First-principles data

Crystal  Space group  Theory  Result
NaTh3  Pm-3m  r2SCAN  lattice parameter a 5.034 Å; crystallographic density Dx 9.363 g/cm³; mean NN distance 3.559 Å; min. internuclear distance 3.559 Å
ordered YSc0.5In0.5N2  I4/mmm, no. 139  PBE  lattice parameter a 4.768 Å; lattice constant c 9.589 Å; crystallographic density Dx 5.997 g/cm³; mean NN distance 2.331 Å; min. internuclear distance 2.240 Å